First-principles data

copper [Fm-3m, cubic], free-standing 0.72 nm thick (100) film, 4 layers of atoms, upper face decorated with ordered fluorine adatoms (7.8 nm⁻²), J ∥ [001], T = 300 K by PBEsol on rescaled r2SCAN geometries (remark: not checked against measurements) → ballistic conductance per width (Fermi level shifted by -0.2 eV) 6.95 G₀/nm, ballistic conductance per width (Fermi level shifted by -0.1 eV) 6.72 G₀/nm, ballistic conductance per width (Fermi level shifted by +0.1 eV) 5.25 G₀/nm, ballistic conductance per width (Fermi level shifted by +0.2 eV) 4.83 G₀/nm
PtAl [P213, cubic], free-standing 1.69 nm thick (111) film, asymmetric slab of 24 atomic layers, Pt-terminated top surface cut 0.87 Å above the next Al layer, T = 300 K, transport along [1-21] by r2SCAN (remark: not checked against measurements) → ballistic conductance per width (Fermi level shifted by -0.2 eV) 4.69 G₀/nm, ballistic conductance per width (Fermi level shifted by -0.1 eV) 5.24 G₀/nm, ballistic conductance per width (Fermi level shifted by +0.1 eV) 4.02 G₀/nm, ballistic conductance per width (Fermi level shifted by +0.2 eV) 3.69 G₀/nm
Ni2Si [Pnma], free-standing 0.7 nm thick (001) film, 12 atomic layers, both faces Ni-terminated and cut 0.64 Å above the next Si layer, 300 K, current along [100] by r2SCAN (remark: not checked against measurements) → ballistic conductance per width (Fermi level shifted by -0.2 eV) 6.55 G₀/nm, ballistic conductance per width (Fermi level shifted by -0.1 eV) 6.48 G₀/nm, ballistic conductance per width (Fermi level shifted by +0.1 eV) 6.03 G₀/nm, ballistic conductance per width (Fermi level shifted by +0.2 eV) 6.44 G₀/nm
Pt [Fm-3m], free-standing 2.94 nm thick (111) film, 13 atomic layers, 300 K, current along [1-21] by PBEsol (remark: not checked against measurements) → ballistic conductance per width (Fermi level shifted by -0.2 eV) 69.7 G₀/nm, ballistic conductance per width (Fermi level shifted by -0.1 eV) 71.9 G₀/nm, ballistic conductance per width (Fermi level shifted by +0.1 eV) 57.5 G₀/nm, ballistic conductance per width (Fermi level shifted by +0.2 eV) 48.9 G₀/nm
cobalt disilicide [Fm-3m, cubic], free-standing 3.07 nm thick (111) film, 30 atomic layers, Si termination top and bottom, bulk-truncated d_12(Si–Co) = 0.77 Å, ordered O adatoms (8.2 nm⁻²) on the top face only, 300 K, I ∥ [1-21] by PBEsol on rescaled r2SCAN geometries (remark: not checked against measurements) → ballistic conductance per width (Fermi level shifted by -0.2 eV) 30.5 G₀/nm, ballistic conductance per width (Fermi level shifted by -0.1 eV) 29.2 G₀/nm, ballistic conductance per width (Fermi level shifted by +0.1 eV) 26.1 G₀/nm, ballistic conductance per width (Fermi level shifted by +0.2 eV) 24.5 G₀/nm
rhodium aluminide [Pm-3m, cubic], free-standing 1.94 nm thick (100) film, thickness 13 atomic layers, two Al-terminated surfaces, T = 300 K, I ∥ [010] by RPBE on rescaled r2SCAN geometries (remark: not checked against measurements) → ballistic conductance per width (Fermi level shifted by -0.2 eV) 12.8 G₀/nm, ballistic conductance per width (Fermi level shifted by -0.1 eV) 14.0 G₀/nm, ballistic conductance per width (Fermi level shifted by +0.1 eV) 17.0 G₀/nm, ballistic conductance per width (Fermi level shifted by +0.2 eV) 18.3 G₀/nm
IrAl [Pm-3m, cubic], free-standing 1.06 nm thick (110) film, 5 layers of atoms, upper face decorated with ordered oxygen adatoms (7.9 nm⁻²), J ∥ [001], T = 300 K by PBEsol on rescaled r2SCAN geometries (remark: not checked against measurements) → ballistic conductance per width (Fermi level shifted by -0.2 eV) 10.1 G₀/nm, ballistic conductance per width (Fermi level shifted by -0.1 eV) 10.2 G₀/nm, ballistic conductance per width (Fermi level shifted by +0.1 eV) 9.96 G₀/nm, ballistic conductance per width (Fermi level shifted by +0.2 eV) 9.70 G₀/nm
molybdenum [Im-3m, cubic], free-standing 0.63 nm thick (100) film, 4 layers of atoms, upper face decorated with ordered fluorine adatoms (10.1 nm⁻²), J ∥ [011], T = 300 K by PBEsol on rescaled r2SCAN geometries (remark: not checked against measurements) → ballistic conductance per width (Fermi level shifted by -0.2 eV) 8.33 G₀/nm, ballistic conductance per width (Fermi level shifted by -0.1 eV) 7.21 G₀/nm, ballistic conductance per width (Fermi level shifted by +0.1 eV) 6.97 G₀/nm, ballistic conductance per width (Fermi level shifted by +0.2 eV) 7.39 G₀/nm
rhodium [Fm-3m, cubic], free-standing 1.76 nm thick (111) film, 8 layers of atoms, upper face decorated with ordered fluorine adatoms (8 nm⁻²), J ∥ [10-1], T = 300 K by RPBE on rescaled r2SCAN geometries (remark: not checked against measurements) → ballistic conductance per width 35.5 G₀/nm, ballistic conductance per cross-sectional area 1.55 ×10¹⁵ S/m², ratio to the bulk's ballistic conductance per area 0.685, ratio to the bulk's conductivity (at the same constant relaxation time) 0.475
zirconium nitride [Fm-3m, cubic], free-standing 0.69 nm thick (100) film, 3 monolayers, 300 K, transport along [011] by RPBE on rescaled r2SCAN geometries (remark: not checked against measurements) → ballistic conductance per width (Fermi level shifted by -0.2 eV) 7.57 G₀/nm, ballistic conductance per width (Fermi level shifted by -0.1 eV) 8.25 G₀/nm, ballistic conductance per width (Fermi level shifted by +0.1 eV) 8.74 G₀/nm, ballistic conductance per width (Fermi level shifted by +0.2 eV) 9.17 G₀/nm
molybdenum disilicide [I4/mmm, tetragonal], free-standing 1.17 nm thick (001) film, 9 atomic layers, Si termination top and bottom, bulk-truncated d_12(Si–Mo) = 1.29 Å, ordered Cl adatoms (9.7 nm⁻²) on the top face only, 300 K, I ∥ [010] by PBEsol on rescaled r2SCAN geometries (remark: not checked against measurements; the adsorbed atoms are so close that they probably repel and overlap) → ballistic conductance per width (Fermi level shifted by -0.2 eV) 6.17 G₀/nm, ballistic conductance per width (Fermi level shifted by -0.1 eV) 5.53 G₀/nm, ballistic conductance per width (Fermi level shifted by +0.1 eV) 6.01 G₀/nm, ballistic conductance per width (Fermi level shifted by +0.2 eV) 6.18 G₀/nm
niobium arsenide [I41md, tetragonal], free-standing 1.18 nm thick (001) film, 8-atomic-layer asymmetric slab, ordered H adsorption on the Nb-terminated top side at 8.3 × 10¹⁴ atoms/cm², 300 K, conduction along the high-conductance in-plane <100> axis by PBEsol on rescaled r2SCAN geometries (remark: not checked against measurements; functionals differ widely on its moments) → ballistic conductance per width 7.58 G₀/nm, ballistic conductance per cross-sectional area 0.503 ×10¹⁵ S/m², ratio to the bulk's ballistic conductance per area 9.25, ratio to the bulk's conductivity (at the same constant relaxation time) 6.16, ratio to the clean film's ballistic conductance (along the same crystal direction) 1.23
rhodium silicide [Pnma, orthorhombic], free-standing 0.32 nm thick (001) film, 4 atomic planes, Si termination top and bottom, bulk-truncated d_12(Si–Rh) = 0.93 Å, 300 K, I ∥ [010] by r2SCAN (remark: not checked against measurements; the relaxation wasn't fully converged; magnetic here, unlike the bulk, perhaps spuriously; functionals differ widely on its moments) → ballistic conductance per width 2.92 G₀/nm, ballistic conductance per cross-sectional area 0.710 ×10¹⁵ S/m², ratio to the bulk's ballistic conductance per area 1.88, ratio to the bulk's conductivity (at the same constant relaxation time) 1.48, share of the ballistic conductance in the majority spin channel 50 %
nickel monoaluminide [Pm-3m, cubic], free-standing 0.74 nm thick (111) film, thickness 9 atomic layers, two Al-terminated surfaces, T = 300 K, I ∥ [1-21] by r2SCAN (remark: not checked against measurements) → ballistic conductance per width 9.08 G₀/nm, ballistic conductance per cross-sectional area 0.946 ×10¹⁵ S/m², ratio to the bulk's ballistic conductance per area 0.904, ratio to the bulk's conductivity (at the same constant relaxation time) 0.675
titanium disilicide [Fddd, orthorhombic], free-standing 1.07 nm thick (001) film, slab of 5 atomic planes at 300 K, current flow parallel to [1-10], indexed with a shortest and c longest by r2SCAN (remark: not checked against measurements; magnetic here, unlike the bulk, perhaps spuriously; functionals differ widely on its moments) → ballistic conductance per width 4.79 G₀/nm, ballistic conductance per cross-sectional area 0.349 ×10¹⁵ S/m², ratio to the bulk's ballistic conductance per area 0.560, ratio to the bulk's conductivity (at the same constant relaxation time) 0.329, share of the ballistic conductance in the majority spin channel 61 %
NiSi [Pnma], free-standing 0.17 nm thick (010) film, 1 atomic layer, 300 K, current along [001] by PBEsol on rescaled r2SCAN geometries (remark: not checked against measurements; as cut, the layer is separate chains rather than a bonded sheet; partly reconstructed from the ideal cut) → ballistic conductance per width (Fermi level shifted by -0.2 eV) 3.15 G₀/nm, ballistic conductance per width (Fermi level shifted by -0.1 eV) 2.76 G₀/nm, ballistic conductance per width (Fermi level shifted by +0.1 eV) 1.39 G₀/nm, ballistic conductance per width (Fermi level shifted by +0.2 eV) 0.949 G₀/nm
Ru [P63/mmc], free-standing 0.64 nm thick (0001) film, 3 atomic layers, with 7.9 F atoms/nm² adsorbed in an ordered layer on the top face, 300 K, current along [1-100] by r2SCAN (remark: not checked against measurements) → ballistic conductance per width 11.9 G₀/nm, ballistic conductance per cross-sectional area 1.44 ×10¹⁵ S/m², ratio to the bulk's ballistic conductance per area 1.03, ratio to the bulk's conductivity (at the same constant relaxation time) 0.902, ratio to the clean film's ballistic conductance (along the same crystal direction) 0.906
cobalt aluminide [Pm-3m, cubic], free-standing 0.41 nm thick (111) film, thickness 5 atomic layers, two Al-terminated surfaces, T = 300 K, I ∥ [10-1] by PBEsol (remark: not checked against measurements) → ballistic conductance per width 5.24 G₀/nm, ballistic conductance per cross-sectional area 0.996 ×10¹⁵ S/m², ratio to the bulk's ballistic conductance per area 2.28, ratio to the bulk's conductivity (at the same constant relaxation time) 1.28
niobium phosphide [I41md, tetragonal], free-standing 1.09 nm thick (112) film, 10-atomic-layer slab, asymmetrically terminated, topmost layer Nb, 300 K, J ∥ [11-1] by RPBE on rescaled r2SCAN geometries (remark: not checked against measurements; functionals differ widely on its moments) → ballistic conductance per width 2.30 G₀/nm, ballistic conductance per cross-sectional area 0.162 ×10¹⁵ S/m², ratio to the bulk's ballistic conductance per area 4.39, ratio to the bulk's conductivity (at the same constant relaxation time) 2.39
titanium nitride [Fm-3m, cubic], free-standing 0.64 nm thick (100) film, 3 layers of atoms, upper face decorated with ordered oxygen adatoms (5.6 nm⁻²), J ∥ [011], T = 300 K by PBEsol on rescaled r2SCAN geometries (remark: not checked against measurements; partly reconstructed from the ideal cut) → ballistic conductance per width (Fermi level shifted by -0.2 eV) 5.83 G₀/nm, ballistic conductance per width (Fermi level shifted by -0.1 eV) 6.27 G₀/nm, ballistic conductance per width (Fermi level shifted by +0.1 eV) 6.46 G₀/nm, ballistic conductance per width (Fermi level shifted by +0.2 eV) 6.64 G₀/nm
tungsten [Im-3m, cubic], free-standing 0.67 nm thick (110) film, 3 layers of atoms, upper face decorated with ordered fluorine adatoms (7 nm⁻²), J ∥ [1-1-1], T = 300 K by RPBE on rescaled r2SCAN geometries (remark: not checked against measurements) → ballistic conductance per width (Fermi level shifted by -0.2 eV) 10.6 G₀/nm, ballistic conductance per width (Fermi level shifted by -0.1 eV) 8.73 G₀/nm, ballistic conductance per width (Fermi level shifted by +0.1 eV) 8.11 G₀/nm, ballistic conductance per width (Fermi level shifted by +0.2 eV) 8.94 G₀/nm
cobalt monosilicide [P213, cubic], free-standing 1.1 nm thick (100) film, 20 atomic layers, Co/Si termination on both surfaces, each cut 0.87 Å above the next Co/Si layer, ordered F adlayer on the top surface at 5.2 atoms/nm², T = 300 K, transport along the higher-conductance in-plane <100> direction by r2SCAN (remark: not checked against measurements; magnetic here, unlike the bulk, perhaps spuriously; functionals differ widely on its moments) → ballistic conductance per width (Fermi level shifted by -0.2 eV) 3.42 G₀/nm, ballistic conductance per width (Fermi level shifted by -0.1 eV) 3.64 G₀/nm, ballistic conductance per width (Fermi level shifted by +0.1 eV) 2.67 G₀/nm, ballistic conductance per width (Fermi level shifted by +0.2 eV) 3.09 G₀/nm
Ir [Fm-3m], free-standing 1.09 nm thick (110) film, 8 atomic layers, with 9.5 H atoms/nm² adsorbed in an ordered layer on the top face, 300 K, current along [1-10] by PBEsol on rescaled r2SCAN geometries (remark: not checked against measurements) → ballistic conductance per width (Fermi level shifted by -0.2 eV) 18.9 G₀/nm, ballistic conductance per width (Fermi level shifted by -0.1 eV) 21.9 G₀/nm, ballistic conductance per width (Fermi level shifted by +0.1 eV) 21.0 G₀/nm, ballistic conductance per width (Fermi level shifted by +0.2 eV) 22.1 G₀/nm
NiSi2 [Fm-3m], free-standing 1.86 nm thick (111) film, 18 atomic layers, both faces Si-terminated and cut 0.78 Å above the next Ni layer, 300 K, current along [10-1] by r2SCAN (remark: not checked against measurements) → ballistic conductance per width 11.4 G₀/nm, ballistic conductance per cross-sectional area 0.473 ×10¹⁵ S/m², ratio to the bulk's ballistic conductance per area 0.858, ratio to the bulk's conductivity (at the same constant relaxation time) 0.675